Formula & Space group & System & Theory & Remark & E_form [eV] \\
\hline
indium gallium aluminum phosphide (In2Ga2AlP5) & #8 & neutral Cu_i, supercell size: 30 atoms, reference: pure elements & PBE+D3 & doubtful: it includes the strain energy of another functional's geometry & 2.41 \\
TaSi3C2Ge2 & #6 & neutral V_C (3-fold site), supercell size: 32 atoms, reference: pure elements & DFT (PBE) & - & 1.76 \\
Ga3Al2P2As3 & Cm & neutral As-on-P antisite (next to 3 Al and 1 Ga), 30-atom cell, from the pure elements & PW91 & doubtful: it includes the strain energy of another functional's geometry & 0.32 \\
ordered Ge0.5Si2.5N4 & #82 & neutral Ge_Si (site 2 of 2), supercell size: 28 atoms, reference: pure elements & LAK & doubtful: it includes the strain energy of another functional's geometry & 2.83 \\
titanium nickel silicide (TiNiSi2) & #123 & neutral Si_Ti, supercell size: 32 atoms, reference: pure elements & DFT-LDA & - & 3.46 \\
Ge2InSbTe5 & P3m1 & neutral Sb vacancy, 36-atom cell, from the pure elements & r2SCAN meta-GGA & doubtful: it includes the strain energy of another functional's geometry & -0.12 \\
dihafnium silicide & #140 & neutral H_i, 24-atom cell, Si-rich growth conditions & RPBE & doubtful: it includes the strain energy of another functional's geometry & -0.49 \\
wurtzite zinc oxide & - & neutral V_O, 36-atom cell, Zn-rich growth conditions & PET-OMat-S+D3(BJ) (machine-learned potential) & - & 0.91 \\
Al-Pd compound Al2Pd3 & #139 & neutral V_Pd (14-fold site), 25-atom cell, Al-rich growth conditions & r2SCAN meta-GGA & - & 0.31 \\
Ti-W-Cu compound TiWCu & #156 & neutral W_Ti, supercell size: 27 atoms, reference: pure elements & DFT (PBE) & - & -0.05 \\
hafnium titanium iridium silicide (Hf4Ti3IrSi8) & #6 & neutral Hf_Ti (site 1 of 3), supercell size: 32 atoms, reference: pure elements & DFT (PBEsol) & - & -0.04 \\
Pb3SSe2 & #71 & neutral V_Se, supercell size: 30 atoms, reference: pure elements & r2SCAN meta-GGA & doubtful: it includes the strain energy of another functional's geometry & 2.71 \\
BaMo6S8 & R-3 & neutral S vacancy (4-fold site), 30-atom cell, from the pure elements & DFT (PBEsol) & - & 3.65 \\
CuPt-ordered InGaAs2 & R3m & neutral In vacancy, 28-atom cell, from the pure elements & DFT (PBEsol) & doubtful & 2.85 \\
ordered Mg0.25Zn0.75O & #156 & neutral V_O (site 2 of 4), supercell size: 32 atoms, reference: pure elements & DFT (PBEsol) & - & 4.38 \\
sodium gold lead germanide (Na2Au2PbGe) & #8 & neutral B_i, supercell size: 24 atoms, reference: pure elements & DFT (PBE) & - & 1.97 \\